PET-OMAD-S (machine-learned potential) run on Li4Mg4BiAs3 (space group P-43m) finished: transverse speed of sound in a polycrystal = 2.823 km/s, elastic Debye temperature = 337.8 K
PET-OMAD-S (machine-learned potential) run on orthorhombic cadmium zinc selenide CdZnSe2 (space group Pmn21) finished: volume = 25.1 Å³ per atom